Computed values

Compound & Space group & Method & Result \\
\hline
DyMgIn & P-62m & r2SCAN & imaginary part of the interband dielectric function at 3 eV 13; imaginary part of the interband dielectric function at 5 eV 7.2 \\
LaHfZn17 & R3m & r2SCAN & reflectivity for light of wavelength 450 nm 66 %; reflectivity for light of wavelength 550 nm 61 %; reflectivity for light of wavelength 633 nm 61 %; reflectivity for light of wavelength 650 nm 62 % \\
C10H10CdCl2N2 & P21/c & r2SCAN+rVV10 & a-axis hole effective mass 0.91 m0; m_h* (⊥ ab plane) 17 m0; hole effective mass along the b axis 30 m0 \\
RbTl2AlF6 & R-3m & r2SCAN & average QTAIM atomic volume of Rb 26.2 Å3; average QTAIM atomic volume of Tl 30.4 Å3; average QTAIM atomic volume of Al 3.0 Å3; average QTAIM atomic volume of F 14.9 Å3 \\
FeF2·2H2O & C2/m & r2SCAN+U+rVV10 & 2p orbital population per F atom (occupied states) 5.7; centroid of the occupied F 2p PDOS (E_VBM = 0) -5.23 eV \\
NaCmTe2 & R-3m & r2SCAN+rVV10 shifted to the HSE06 gap & ordinary index n_o at 589 nm (E ⊥ c) 3.34; RI at 589 nm (along c) 2.84 \\
NaTl2GdF6 & I4/m & r2SCAN & magnetic moment per atom 0.70 μB/atom \\
Sc6Ge2SbS3 & C2/m & r2SCAN & perceptual lightness L* 71; CIE 1976 a* coordinate 0.00; yellowness (b*) 4; C* value in CIELAB color space 4 \\